Calculated properties

When a carbon interstitial neighboring magnesium replacing silicon in 4H-SiC (4H polytype, charge +1, Cs symmetry, local vibrational mode: the 7th highest of 8, mostly of atoms other than the defect's C and Mg, in a phonon gap) is calculated with DFT-r2SCAN, the proportion of the vibrational mode's kinetic energy localised on one carbon atom 1.52 Å from the defect's carbon is 0.03. When an oxygen-site vacancy neighboring silicon replacing lanthanum in hexagonal La2O3 (P-3m1, no. 164) (charge +3, at a 4-fold site of O, 6-fold site of O and a 4-fold site of O, C1 symmetry, local vibrational mode: the 3rd highest of 4, mainly a stretch of O-Si) is calculated with DFT-r2SCAN, the mode kinetic energy fraction on O at 1.68 Å from the defect's Si is 0.59, the fraction of the mode's kinetic energy localized on the defect's Si atom is 0.15, the mode kinetic energy fraction on O at 1.67 Å from the defect's Si is 0.12, the mode kinetic energy fraction on O at 1.66 Å from the defect Si atom (higher value of 2 such neighbors) is 0.10 and the kinetic energy distribution (KED) fraction for the more weakly contributing of 2 O atoms located 1.66 Å from the defect Si is 0.03. We ran DFT-r2SCAN on Be on Ga's site next to P on N's site in wurtzite GaN (P63mc) (charge 0, Cs symmetry, local vibrational mode: the 6th highest of 6, mostly of atoms other than the defect's Be, in a phonon gap) and found that its mode KE fraction on one P (2.22 Å from defect Be) is 0.45, its mode kinetic energy fraction on the top contributor of 3 nearby Ga atoms is 0.13, its fraction of the mode's kinetic energy on a nearby Ga atom (2nd largest contribution among 3 such atoms) is 0.11, its fractional contribution of a nearby gallium atom to the kinetic energy of the mode (3rd highest of 3 such contributions) is 0.11 and its fraction of the mode's kinetic energy localized on the defect's Be atom is 0.03. When a vacancy of As next to interstitial H in zinc-blende AlAs (F-43m) (charge +2, C3v symmetry, local vibrational mode: the highest of 3, mainly a stretch of Al-H) is calculated with DFT-r2SCAN, the fraction of the mode's kinetic energy localized on the defect's H atom is 0.97, the mode kinetic energy fraction on Al at 1.66 Å from the defect's H is 0.03 and the displacement angle θ relative to ⟨111⟩ (defect H) is 0 °. When Ga on Al's site next to interstitial H in wurtzite AlN (P63mc) (charge -1, Cs symmetry, local vibrational mode: the highest of 3) is calculated with DFT-r2SCAN, the fraction of the mode's kinetic energy localized on the defect's H atom is 0.97 and the vibration angle of the defect's H atom with respect to the c-axis is 89 °. When an oxygen interstitial neighboring aluminum replacing yttrium in C-type Y2O3 (charge +2, C1 symmetry, local vibrational mode: the 2nd highest of 3) is calculated with DFT-r2SCAN, the fraction of the mode's kinetic energy localized on the defect's O atom is 0.29, the mode kinetic energy fraction on O at 1.45 Å from the defect's O is 0.15, the mode kinetic energy fraction on O at 1.46 Å from the defect's O is 0.14, the fraction of the mode's kinetic energy localized on the defect's Al atom is 0.13, the mode kinetic energy fraction on O at 1.84 Å from the defect Al atom (higher value of 2 such neighbors) is 0.05 and the kinetic energy distribution (KED) fraction for the more weakly contributing of 2 O atoms located 1.84 Å from the defect Al is 0.05. We ran DFT-r2SCAN on N on Se's site next to P on Se's site in 2H-WSe2 (P63/mmc) (2H polytype, at the measured lattice, charge 0, C1 symmetry, local vibrational mode: the highest of 7) and found that its fraction of the mode's kinetic energy localized on the defect's N atom is 0.97 and its vibration angle of the defect's N atom with respect to the c-axis is 82 °. We ran DFT-r2SCAN on antisite phosphorus on the indium sublattice neighboring antisite phosphorus on the indium sublattice in InP (indium phosphide) (charge 0, C1 symmetry, local vibrational mode: the 13th highest of 15 found about its light atoms, in a phonon gap) (remark: further local modes may be missing) and found that its fraction of the mode's kinetic energy on a nearby In atom is 0.03 and its deviation of the mode displacement from a ⟨110⟩ axis for the defect P farther from its nearest P is 20 °. We ran DFT-r2SCAN on the hydrogen interstitial neighboring silicon replacing indium in CuAu-I ordered InGaAs2 (In and Ga in alternate (001) planes (the real alloy is mostly random), charge 0, Cs symmetry, local vibrational mode: the 2nd highest of 5, a bend or wag of H across its bond to Si) and found that its fraction of the mode's kinetic energy localized on the defect's H atom is 0.99 and its vibration angle of the defect's H atom with respect to the c-axis is 33 °. We ran DFT-r2SCAN on substitutional nitrogen neighboring substitutional gallium in Ge (at the measured lattice, charge 0, C3v symmetry, local vibrational mode: the highest of 2, 2-fold degenerate) and found that its fraction of the mode's kinetic energy localized on the defect's N atom is 0.92, its squared amplitude of the normalised mass-weighted eigenvector on a Ge atom 2.10 Å from the defect N, larger of 2 such values is 0.02 and its mode KE fraction on one Ge at 2.10 Å from defect N (lower of 2 values) is 0.02. We ran DFT-r2SCAN on a vacancy of Cd next to interstitial H in zinc-blende CdTe (F-43m) (charge +1, Cs symmetry, local vibrational mode: the 2nd highest of 3 found about its light atoms, a bend or wag of H across its bond to Te) and found that its fraction of the mode's kinetic energy localized on the defect's H atom is 0.98 and its displacement angle θ relative to ⟨110⟩ (defect H) is 1 °. When a tungsten-site vacancy neighboring carbon replacing sulfur in 2H-WS2 (P63/mmc, no. 194) (2H polytype, at the measured lattice, charge 0, C1 symmetry, local vibrational mode: the 4th highest of 6, mostly of atoms other than the defect's C) is calculated with DFT-r2SCAN (remark: may lie within the host's longitudinal optical band), the fraction of the mode's kinetic energy on a nearby S atom is 0.46, the mode kinetic energy fraction on S at 1.80 Å from the defect's C is 0.12, the mode kinetic energy fraction on S at 1.79 Å from the defect's C is 0.11 and the mode kinetic energy fraction on S at 1.81 Å from the defect's C is 0.08.